Calculated properties

trigonal Rb2Ga2Sb2O7 (space group P-3m1) by r2SCAN -> density 4.46 g/cm³, energy above competing phases -38 meV/atom, cohesive energy 4.32 eV/atom
tetragonal Ca2RhH4 (space group I4/mmm) by r2SCAN -> density 3.41 g/cm³, energy above competing phases 1 meV/atom, cohesive energy 3.36 eV/atom, states at Fermi level 0.29 per eV per atom
SrCd4O5 (space group I4/m) by r2SCAN -> density 7.44 g/cm³, energy above competing phases 6 meV/atom, cohesive energy 3.63 eV/atom
SnI2·3H2O (space group C2) by rev-vdW-DF2 -> density 3.12 g/cm³
tetragonal LiMg2Ga2 (space group P4/mbm) by r2SCAN -> density 3.34 g/cm³, energy above competing phases 80 meV/atom, cohesive energy 2.29 eV/atom, states at Fermi level 0.30 per eV per atom
tetragonal MgHgSn (space group P4mm) by r2SCAN -> density 8.27 g/cm³, energy above competing phases 100 meV/atom, cohesive energy 1.86 eV/atom, states at Fermi level 0.37 per eV per atom
tetragonal NaOH (space group P4/nmm) by rev-vdW-DF2 -> density 2.01 g/cm³, energy above competing phases 25 meV/atom; vs measured: NaOH (Cmcm): density = 2.03 g/cm³
monoclinic Na3TlF6 (space group P21/c) by r2SCAN -> density 4.64 g/cm³, energy above competing phases 7 meV/atom, cohesive energy 3.67 eV/atom
Ca3BeTiN4 (space group Pnna) by PBEsol -> density 3.26 g/cm³
trigonal BaSr2Cu6Al3 (space group P-3m1) by PBEsol -> density 5.06 g/cm³, states at Fermi level 0.48 per eV per atom
cubic Li3Mg4Ge4 (space group P-43m) by r2SCAN -> density 2.78 g/cm³, energy above competing phases 294 meV/atom, cohesive energy 2.52 eV/atom, states at Fermi level 0.55 per eV per atom
SrMgBi2 (space group P4/nmm) by r2SCAN -> density 6.82 g/cm³, cohesive energy 2.74 eV/atom, states at Fermi level 0.236 per eV per atom
monoclinic Ti4Pd3Si4 (space group Pm) by r2SCAN -> density 6.06 g/cm³, energy above competing phases 151 meV/atom, cohesive energy 5.22 eV/atom, states at Fermi level 0.38 per eV per atom
tetragonal CdAs2 (space group I4122) by r2SCAN+rVV10 -> density 5.83 g/cm³, energy above competing phases -25 meV/atom, cohesive energy 2.62 eV/atom; vs measured: density = 5.64 g/cm³ (tetragonal)
tetragonal AgAu3 (space group I4/mmm) by r2SCAN -> density 16.62 g/cm³, energy above competing phases -6 meV/atom, cohesive energy 3.34 eV/atom, states at Fermi level 0.26 per eV per atom
LiScAl2 (space group Fm-3m) by r2SCAN -> density 2.48 g/cm³, energy above competing phases 143 meV/atom, cohesive energy 3.45 eV/atom, states at Fermi level 0.29 per eV per atom
hexagonal TiMoP (space group P-62m) by r2SCAN -> density 6.78 g/cm³, energy above competing phases -115 meV/atom, cohesive energy 5.55 eV/atom, states at Fermi level 0.35 per eV per atom
triclinic TcAsS (space group P-1) by r2SCAN -> density 6.08 g/cm³, energy above competing phases 187 meV/atom, cohesive energy 4.37 eV/atom, states at Fermi level 0.19 per eV per atom
tetragonal NaAlSiS4 (space group I-4) by LDA -> density 2.32 g/cm³
cubic ThB6 (space group Pm-3m) by r2SCAN -> density 7.11 g/cm³, energy above competing phases -31 meV/atom, cohesive energy 6.68 eV/atom, states at Fermi level 0.20 per eV per atom; vs measured: density = 7.09 g/cm³ (cubic, theoretical density), cohesive energy = 6.26 eV per atom (cubic, atomization energy from thermochemical data at 298 K)
trigonal CsTh2S3 (space group P-3m1) by r2SCAN -> density 6.83 g/cm³, energy above competing phases -16 meV/atom, cohesive energy 5.58 eV/atom, states at Fermi level 0.37 per eV per atom
Rh2Te3 (space group R-3c) by r2SCAN -> density 8.43 g/cm³, energy above competing phases 11 meV/atom, cohesive energy 3.97 eV/atom, states at Fermi level 0.30 per eV per atom
HoPd5Ge (space group P4/mmm) by r2SCAN -> density 10.97 g/cm³, energy above competing phases -26 meV/atom, states at Fermi level 0.15 per eV per atom
orthorhombic K2NiP2 (space group Cmcm) by r2SCAN -> density 2.71 g/cm³, cohesive energy 3.21 eV/atom
orthorhombic InTeI (space group Pmn21) by r2SCAN+rVV10 -> density 5.22 g/cm³, energy above competing phases -22 meV/atom, cohesive energy 2.73 eV/atom; vs measured: InTeI (monoclinic, P21/c): density = 5.07 g/cm³ (experimental density, not X-ray)
orthorhombic ReO3 (space group Cmcm) by r2SCAN -> density 7.75 g/cm³, energy above competing phases 192 meV/atom, states at Fermi level 0.25 per eV per atom; vs measured: ReO3 (D0_9, Pm-3m): density = 7.38 g/cm³
antiperovskite YPd3B by r2SCAN -> density 8.77 g/cm³, energy above competing phases 146 meV/atom, states at Fermi level 0.48 per eV per atom
cubic perovskite BaZrO3 by PBEsol -> density 6.28 g/cm³; vs measured: density = 6.26 g/cm³ (cubic, theoretical (X-ray) density)
trigonal Li3ScP2 (space group P-3m1) by r2SCAN -> density 2.41 g/cm³, energy above competing phases 30 meV/atom, cohesive energy 3.66 eV/atom
SrPt2Ag3 (space group P6/mmm) by r2SCAN -> density 10.98 g/cm³, energy above competing phases 146 meV/atom, states at Fermi level 0.29 per eV per atom
Lu5Pb3 (space group P63/mcm) by r2SCAN+rVV10 -> density 11.68 g/cm³, energy above competing phases -79 meV/atom, cohesive energy 4.63 eV/atom, states at Fermi level 0.49 per eV per atom
KZn4As3 (space group R-3m) by r2SCAN -> density 5.00 g/cm³